Simulation summary

## LuBiO2S (space group P3m1)
PET-OMAD-S (machine-learned potential) results
volume per atom: 16.6 A^3/atom

## tetragonal Ni6Ga4AlTl (space group I4/mmm, No. 139)
DFT (r2SCAN) results
volume per atom: 12.6 A^3/atom

## cubic Ti4N (space group Pm-3m, No. 221), keeping the Zr4N lattice
r2SCAN+SOC results
maximum spin magnetic moment on a single atom: 0.991 μB
largest orbital moment magnitude on any atom: 0.018 μB

## monoclinic PtAu5 (space group C2/m, No. 12)
DFT (r2SCAN) results
volume per atom: 17.1 A^3/atom